When an antimony atom occupying a magnesium lattice site (Sb$_\text{Mg}$) in orthorhombic MgLi$_2$Cl$_4$ (No. 65) (sublattice concentration 1/4) is calculated with PBE0-1/3, the theoretical gap between the highest occupied and lowest unoccupied levels is 3.139 eV, the total spin magnetic moment of the cell is 1 Bohr magnetons and the largest local spin magnetic moment μ$_{spin}$ is 0.616 Bohr magnetons.

When monoclinic GaIn$_6$As$_5$Sb$_2$ (No. 8) is calculated with rev-vdW-DF2, the theoretical gap between the highest occupied and lowest unoccupied levels is 0.000 eV.

We ran HISS on a neutral sulfur vacancy (V$_\text{S}$) (site 1 of 2) in monoclinic Ge$_7$S$_2$SeTe$_4$ (No. 8) (42 atoms per supercell) and found that its theoretical gap between the highest occupied and lowest unoccupied levels is 0.171 eV.

We ran r2SCAN-L on monoclinic In$_6$As$_5$Sb (No. 5) (remark: doubtful: the k-points may have missed a band edge, or a crossing of bands) and found that its theoretical gap between the highest occupied and lowest unoccupied levels is 0.033 eV.

When S substituting for O in K2H2MnOF5 (P21/m) (1 in 4) is calculated with GGA-PBEsol (remark: not the ground state), the theoretical gap between the highest occupied and lowest unoccupied levels is 0.179 eV.

We ran r2SCAN+rVV10 on a neutral tellurium vacancy (V$_\text{Te}$) (site 3 of 6) in monoclinic Mo$_3$WS$_2$Te$_6$ (No. 8) (24 atoms per supercell) and found that its theoretical gap between the highest occupied and lowest unoccupied levels is 0.041 eV.

We ran HSE on a magnesium atom occupying a lithium lattice site (Mg$_\text{Li}$) (site 1 of 2) in rhombohedral Li$_2$PbF$_6$ (lithium hexafluoroplumbate(IV)) (No. 146) (sublattice concentration 1/8) (remark: doubtful: a missing or small moment may come from starting with too little spin, or none) and found that its theoretical gap between the highest occupied and lowest unoccupied levels is 0.000 eV.

We ran HSE on Y substituting for Sb (6-fold site) in Sb4Te3 (R-3m) (1 in 16) and found that its theoretical gap between the highest occupied and lowest unoccupied levels is 0.111 eV.

When a neutral fluorine interstitial defect (F$_\text{i}$) in orthorhombic Ga$_3$Cs$_2$ (No. 69) (30 atoms per supercell) is calculated with GGA-PBEsol, the theoretical gap between the highest occupied and lowest unoccupied levels is 0.000 eV.

We ran HSE on a neutral oxygen vacancy (V$_\text{O}$) (2-fold site) in monoclinic MgC$_2$O$_4$ (anhydrous magnesium oxalate) (No. 14) (28 atoms per supercell) and found that its theoretical gap between the highest occupied and lowest unoccupied levels is 3.418 eV.

When a chlorine atom occupying a sulfur lattice site (Cl$_\text{S}$) in tetragonal ordered PbS$_{0.5}$Se$_{0.5}$ (No. 99) (sublattice concentration 1/8) is calculated with MS-PBEl, the theoretical gap between the highest occupied and lowest unoccupied levels is 0.000 eV.

We ran optB86b-vdW on Ba2Pd4SbS7 (P1) (far pair) and found that its theoretical gap between the highest occupied and lowest unoccupied levels is 0.000 eV.

We ran r²SCAN on a silicon atom occupying a nitrogen lattice site (Si$_\text{N}$) in monoclinic Ga$_4$NAs$_3$ (No. 6) (sublattice concentration 1/4) and found that its theoretical gap between the highest occupied and lowest unoccupied levels is 0.000 eV.

When As substituting for S (site 1 of 3) in monoclinic Ga2S3 (Cc) (1 in 24) is calculated with B3PW91, the theoretical gap between the highest occupied and lowest unoccupied levels is 1.532 eV, the total spin magnetic moment of the cell is 1 Bohr magnetons and the largest local spin magnetic moment μ$_{spin}$ is 0.378 Bohr magnetons.

We ran HSE on a neutral Sn-on-Se antisite (site 2 of 3) in Pb3SnSe4 (Pmn21) (32-atom cell) and found that its theoretical gap between the highest occupied and lowest unoccupied levels is 0.000 eV.

When a gold atom occupying a molybdenum lattice site (Au$_\text{Mo}$) in alpha-molybdic anhydride (x_Au = 25%) is calculated with DFT-LDA, the theoretical gap between the highest occupied and lowest unoccupied levels is 0.000 eV.

When neutral antisite phosphorus on the silver sublattice (P$_\text{Ag}$) in hexagonal Zn$_2$AgCa$_2$P$_3$ (No. 194) (48 atoms per supercell) is calculated with HSE, the theoretical gap between the highest occupied and lowest unoccupied levels is 0.064 eV.

When LiNbO3-type PbZnO$_3$ is calculated with optB88-vdW, the theoretical gap between the highest occupied and lowest unoccupied levels is 0.000 eV.

We ran vdW-DF2 on S substituting for As (next to 3 Ga and 1 In) in InGa3As3Sb (Pm) (1 in 12) and found that its theoretical gap between the highest occupied and lowest unoccupied levels is 0.000 eV.

We ran RS-DDH on a nitrogen atom occupying an oxygen lattice site (N$_\text{O}$) (site 1 of 4) in orthorhombic ScLa$_3$O$_6$ (No. 36) (sublattice concentration 1/24) and found that its theoretical gap between the highest occupied and lowest unoccupied levels is 2.865 eV, its total spin magnetic moment of the cell is 1 Bohr magnetons and its largest local spin magnetic moment μ$_{spin}$ is 0.710 Bohr magnetons.

We ran r2SCAN+rVV10 on a neutral sulfur vacancy (V$_\text{S}$) (site 2 of 6) in trigonal SnTiS$_3$Se (No. 156) (36 atoms per supercell) and found that its theoretical gap between the highest occupied and lowest unoccupied levels is 0.089 eV.

We ran AM05 on a neutral selenium vacancy (V$_\text{Se}$) (next to 6 Mg) in monoclinic Pb$_5$Mg$_2$S$_5$Se$_2$ (No. 8) (42 atoms per supercell) and found that its theoretical gap between the highest occupied and lowest unoccupied levels is 0.000 eV.

We ran r²SCAN on a neutral Sr vacancy in Sr2RuFeO6 (C2/m) (40-atom cell) and found that its theoretical gap between the highest occupied and lowest unoccupied levels is 0.000 eV.

We ran MN15-L on a neutral aluminum vacancy (V$_\text{Al}$) (site 1 of 3) in monoclinic Al$_3$Ga$_3$N$_2$P$_4$ (No. 6) (24 atoms per supercell) (remark: doubtful: the moment doesn't fit the electron count, so bands are partly filled on this k-mesh) and found that its theoretical gap between the highest occupied and lowest unoccupied levels is 0.000 eV.